{"compound": "a-SiO2 (4.1 OH/nm²)", "system": "gain peak (mostly the antisymmetric deformation of CH3 bonded to Si) in the infrared difference spectrum (after less before, reacting groups only, field normal to the surface, 20 cm-1 line width) of the step O-H* + SiMe3(NC4H8) → O-SiMe2(NC4H8)* + CH4, 1.5 nm² cell", "method": "r2SCAN+rVV10", "remark": "not checked against measurements; one small patch, and a learned potential made the glass; the product may have lower forms", "height-matched single-line IR intensity gained per simulation cell [km/mol]": 7.6}
{"compound": "clean (2 × 1) Si(001) surface", "system": "gain peak (mostly the symmetric Ge-H stretch of GeH2 bonded to two Ge) in the infrared difference spectrum (after less before, reacting groups only, field normal to the surface, 20 cm-1 line width) of the step Ge2H6(g) → Ge2H5* + H* (at the two atoms of one dimer (bare Si and bare Ge)), 2.4 nm² cell", "method": "r2SCAN+rVV10", "remark": "not checked against measurements; the product may have lower forms", "height-matched single-line IR intensity gained per simulation cell [km/mol]": 20}
{"compound": "hydroxylated m-ZrO2(001) with 7.5 bridging OH/nm²", "system": "gain peak (mostly the bend of OH bonded to two Zr) in the infrared difference spectrum (after less before, reacting groups only, field normal to the surface, 20 cm-1 line width) of the step O-H* + SiMe3(NMe2) → O-SiMe3* + HNMe2, 1.1 nm² cell", "method": "r2SCAN+rVV10", "remark": "not checked against measurements; the product may have lower forms", "height-matched single-line IR intensity gained per simulation cell [km/mol]": 3.3}
{"compound": "β-Si3N4(0001) surface terminated with 6.0 NH2 and 6.0 NH per nm²", "system": "gain peak (mostly the umbrella of CH3 bonded to Si) in the infrared difference spectrum (after less before, reacting groups only, field normal to the surface, 20 cm-1 line width) of the step N-H* + SiMe3(NMe2) → N-SiMe2(NMe2)* + CH4, 1.5 nm² cell", "method": "r2SCAN+rVV10", "remark": "not checked against measurements; the product may have lower forms", "height-matched single-line IR intensity gained per simulation cell [km/mol]": 91}
{"compound": "bare GaN(10-10)", "system": "gain peak (mostly the antisymmetric C-H stretch of CH3 bonded to N; the lower in wavenumber of 2 such) in the infrared difference spectrum (after less before, reacting groups only, field normal to the surface, 20 cm-1 line width) of the step SiMe3(NMe2) → SiMe3* + NMe2*, 1.0 nm² cell", "method": "r2SCAN+rVV10", "remark": "not checked against measurements; the product may have lower forms", "height-matched single-line IR intensity gained per simulation cell [km/mol]": 42}
{"compound": "uncovered (111) face of iridium", "system": "gain peak (mostly the symmetric C-H stretch of CH3 bonded to N) in the infrared difference spectrum (after less before, reacting groups only, field normal to the surface, 20 cm-1 line width) of the step Hf(NMe2)4 → Hf(NMe2)3* + NMe2*, 1.0 nm² cell", "method": "r2SCAN+rVV10", "remark": "not checked against measurements; the product may have lower forms", "height-matched single-line IR intensity gained per simulation cell [km/mol]": 55}
{"compound": "Ge(100)-(2×1) surface made up of H–Ge–Ge–OH dimers with all OH groups on one side of the row", "system": "gain peak (mostly the antisymmetric C-H stretch of CH3 bonded to N; the lower in wavenumber of 2 such) in the infrared difference spectrum (after less before, reacting groups only, field normal to the surface, 20 cm-1 line width) of the step O-H* + Hf(NMe2)4 → O-Hf(NMe2)3* + HNMe2, 1.3 nm² cell", "method": "r2SCAN+rVV10", "remark": "not checked against measurements; the product may have lower forms", "height-matched single-line IR intensity gained per simulation cell [km/mol]": 42}
{"compound": "hydroxylated α-Al2O3(0001) with a bridging OH density of 15.3 nm⁻²", "system": "gain peak (mostly the symmetric C-H stretch of CH2 bonded to two C) in the infrared difference spectrum (after less before, reacting groups only, field normal to the surface, 20 cm-1 line width) of the step Ru(chd)(CO)3 → Ru(chd)(CO)2* + CO (chd = 1,3-cyclohexadiene), 1.4 nm² cell", "method": "r2SCAN+rVV10", "remark": "not checked against measurements; the product may have lower forms", "height-matched single-line IR intensity gained per simulation cell [km/mol]": 50}